Simulation summary

Q: What does r2SCAN+rVV10//rev-vdW-DF2 give for Ir(111) with adsorbed SiHCl (remark: the same calculation in rev-vdW-DF2 missed its lab check)?
A: The formation energy (gas-phase references: SiH₄, HCl, H₂) is -3.15 eV.

Task: estimate the HSE06 hybrid DFT result for a single H2O inserted as an intact molecule or an OH pair into an a-InGaZnO₄ model cooled at 3 K/ps (at a site beside a void where it rests at charge 0 as two hydroxyls, with O bonded to Zn at 2.17 Å, In at 2.21 Å, Ga at 2.31 Å, and O bonded to Ga at 1.99 Å, In at 2.15 Å, Fermi level at the conduction band minimum, against water vapour) (remark: a learned potential made the glass; not checked against measurements, and a related check on crystals missed; without dispersion; one site in one model).
Answer: E_f (q = 0) -0.80 eV

Task: estimate the RPBE//rev-vdW-DF2 result for cyclo-CCHCH₂CH(O)CHCH_ads at the Ru(101̄5) surface (remark: the same calculation in rev-vdW-DF2 missed its lab check).
Answer: formation energy (gas-phase references: H₂O, CH₄, H₂) 7.85 eV

Q: What does rev-vdW-DF2 give for Al(N(CH3)2)3I adsorbed on Al-terminated Al3Ta(110) (remark: this method missed its lab check)?
A: The formation energy referenced to solid Al and gas-phase CH₄, NH₃, HI and H₂ is 0.83 eV.

Task: estimate the r2SCAN meta-GGA result for neutral Va_{W} in tungsten hemicarbide (space group P3̄1m) (chemical-potential range limited by precipitation of the pure elements or by vacancies forming spontaneously, without other compounds as competing phases) (remark: not checked against measurements).
Answer: E_f (W-rich) 1.42 eV and E_f (C-rich) 1.38 eV

Task: estimate the DD-PBE0 result for an interstitial N2 molecule in amorphous Ga-Zn oxide (Ga:Zn = 2:1) (at a site beside a void where it rests at charge 0 as an N2 molecule, with N bonded to no metal, and N bonded to no metal, Fermi level at the conduction band minimum, against N2 gas) (remark: a learned potential made the glass; not checked against measurements; without dispersion; one site in one model).
Answer: E_f (q = 0) 0.31 eV

Q: What does RPBE//rev-vdW-DF2 give for Rh(CF3C(O)CC(CF3)O) adsorbed on Rh(111) (remark: the same calculation in rev-vdW-DF2 missed its lab check)?
A: The formation energy referenced to solid Rh and gas-phase H₂O, CH₄, HF and H₂ is 13.45 eV.

Task: estimate the RPBE//rev-vdW-DF2 result for SiBr2I adsorbed on Si-terminated ZrSi2(021) (axes c < a < b) (remark: the same calculation in rev-vdW-DF2 missed its lab check).
Answer: formation energy relative to HBr(g), SiH₄(g), HI(g) and H₂(g) -2.14 eV

Q: What does HSE06 hybrid DFT give for near-interfacial V_O in an amorphous Al₂O₃/In₃GaZn₂O₈ bilayer, both layers amorphous (layer: amorphous In₃GaZn₂O₈, distance from interface 1: 2.6 Å, bonded atoms: 3 In + 1 Zn, Fermi level: VBM of a-In₃GaZn₂O₈, reference: O₂ molecules) (remark: one site in one model; the defect moves or rebonds away from this site; a lower structure may be missing; not checked against measurements)?
A: The E_f (q = +2) is -0.95 eV.

Q: What does rev-vdW-DF2 give for CH₃C(CH)NCHC adsorbed on the Si-terminated CoSi₂(111) surface (remark: this method missed its lab check)?
A: The formation energy (gas-phase references: CH₄, NH₃, H₂) is 5.78 eV.

Q: What does rev-vdW-DF2 give for Mo(110) with adsorbed CH₂C(O)CC(CH)O (remark: this method missed its lab check)?
A: The formation energy (gas-phase references: CH₄, H₂O, H₂) is 4.12 eV.

Task: estimate the HSE06 hybrid DFT result for the Cl_O defect in a-In-Zn-O (In/Zn = 1/1) (O site with original O–In bond lengths of 2.08, 2.09, 2.26 and 2.33 Å, E_F at the CBM, referenced to ½Cl₂ and ½O₂) (remark: a learned potential made the glass; not checked against measurements; one site in one model; includes a lasting rearrangement of the glass).
Answer: E_f (q = +1) 1.50 eV

Task: estimate the r2SCAN+rVV10//rev-vdW-DF2 result for Mo(HCl)NCl2 adsorbed on Mo/N-terminated β-Mo2N(001) (remark: the same calculation in rev-vdW-DF2 missed its lab check; a bond is so stretched that an adsorbate may be little more than its pieces).
Answer: formation energy w.r.t. Mo(s) + HCl(g) + NH₃(g) + H₂(g) -3.74 eV

Q: What does HISS give for interstitial O in amorphous In-Ga-Zn oxide (In:Ga:Zn = 1:3:2) (at a site where it rests at charge 0 as a peroxide ion, with O bonded to Ga at 1.89 Å, In at 2.13 Å, and O bonded to Ga at 1.93 Å, In at 2.55 Å, Fermi level at the conduction band minimum, against ½O2) (remark: a learned potential made the glass; not checked against measurements, and a related check on crystals missed; one site in one model)?
A: The E_f (q = 0) is 1.04 eV and the E_f (q = -2) is -2.23 eV.

Task: estimate the HSE06 hybrid DFT result for near-interfacial V_O in an amorphous HfO₂/In₃GaZn₂O₈ bilayer, both layers amorphous (d = 6.6 Å from interface 2 into a-In₃GaZn₂O₈, first shell 1 Ga / 1 In / 1 Zn, E_F = E_V (a-In₃GaZn₂O₈), μ ref. O₂ molecule) (remark: one site in one model; the defect moves or rebonds away from this site; a nearby site is lower; a lower state of another sort isn't counted; not converged with the cell's size; a lower structure may be missing; not checked against measurements).
Answer: E_f (q = +2) 0.11 eV

Q: What does RPBE//rev-vdW-DF2 give for CH₃O on N/Ti-terminated TiN(100) (remark: the same calculation in rev-vdW-DF2 missed its lab check)?
A: The formation energy (gas-phase references: CH₄, H₂O, H₂) is 0.55 eV.

Task: estimate the optB88-vdW//rev-vdW-DF2 result for atomic O adsorbed on Ni/Si-terminated NiSi(111) precovered with 10.4 O per nm² (1.16 nm² cell) (remark: the same calculation in rev-vdW-DF2 missed its lab check on clean surfaces; the surface itself rearranges; the layer rearranges into a lower form than its reference; the layer has a lower arrangement that the search missed; the search may have missed a lower arrangement of the layer; may include a further rebuilding of the surface).
Answer: formation energy relative to H₂O(g) and H₂(g) -1.70 eV and ΔΔE_ads vs. clean surface (positive = weaker binding) -0.31 eV

Q: What does optB86b-vdW on r2SCAN geometries give for neutral Va_{Ta} in tantalum(III) nitride (space group P6̄m2) (remark: not checked against measurements)?
A: The E_form vs. elemental bulk Ta is 3.66 eV.

Task: estimate the optB88-vdW//rev-vdW-DF2 result for HCO adsorbed on the Si-terminated NbSi₂(101̄2) surface (remark: the same calculation in rev-vdW-DF2 missed its lab check).
Answer: formation energy (gas-phase references: CH₄, H₂O, H₂) 1.05 eV

Task: estimate the RPBE//rev-vdW-DF2 result for SiN adsorbed on the Si-terminated TaSi₂(101̄2) surface (remark: the same calculation in rev-vdW-DF2 missed its lab check).
Answer: formation energy (gas-phase references: NH₃, SiH₄, H₂) -0.39 eV

Task: estimate the rev-vdW-DF2 result for AlClI₃ on Al/Ir-terminated IrAl(110) (remark: this method missed its lab check; a bond is so stretched that an adsorbate may be little more than its pieces; some starts fell apart, so it may be short-lived).
Answer: formation energy w.r.t. Al(s) + HCl(g) + HI(g) + H₂(g) -7.26 eV

Task: estimate the r2SCAN+rVV10//rev-vdW-DF2 result for Ni(CH3N(CH3)CH2C(CH3)O) adsorbed on Ni-terminated δ-Ni2Si(100) (axes b < a < c) (remark: the same calculation in rev-vdW-DF2 missed its lab check).
Answer: formation energy referenced to solid Ni and gas-phase CH₄, H₂O, NH₃ and H₂ 3.83 eV

Q: What does HSE06 (relaxed in HSE06) give for interstitial O in amorphous In-Ga oxide (In:Ga = 1:1) (at a site where it rests at charge 0 as a peroxide ion, with O bonded to Ga at 1.92 Å, Ga at 2.08 Å, In at 2.56 Å, and O bonded to Ga at 2.07 Å, In at 2.12 Å, Fermi level at the conduction band minimum, against ½O2) (remark: a learned potential made the glass; not checked against measurements, and a related check on crystals missed; one site in one model)?
A: The E_f (q = 0) is 1.19 eV, the E_f (q = -1) is 0.60 eV and the E_f (q = -2) is -0.29 eV.

Q: What does r2SCAN+rVV10//rev-vdW-DF2 give for CH2C(O)CHCO adsorbed on Ni(111) (remark: the same calculation in rev-vdW-DF2 missed its lab check)?
A: The formation energy (gas-phase references: CH₄, H₂O, H₂) is 5.01 eV.

Q: What does HSE06 hybrid DFT give for interstitial Cl in amorphous In-Ga oxide (In:Ga = 1:5) (at a site where it rests at charge -1 as a chloride ion, with Cl bonded to Ga at 2.33 Å, Ga at 2.67 Å, Fermi level at the conduction band minimum, against ½Cl2) (remark: a learned potential made the glass; not checked against measurements; one site in one model)?
A: The E_f (q = -1) is -1.08 eV.

Task: estimate the r2SCAN meta-GGA result for an O₂ molecule at an interstitial site in amorphous InGaZnO with an In:Ga:Zn ratio of 1:2:1 (void-adjacent site, q = 0 geometry: triplet O₂, d(O–Zn) = 2.37 Å, no metal bond on the second O, E_F = E_CBM, referenced to gas-phase O₂) (remark: a learned potential made the glass; not checked against measurements, and a related check on crystals missed; without dispersion; one site in one model; includes a lasting rearrangement of the glass).
Answer: E_f (q = 0) 0.83 eV, E_f (q = -1) 0.17 eV and E_f (q = -2) -0.22 eV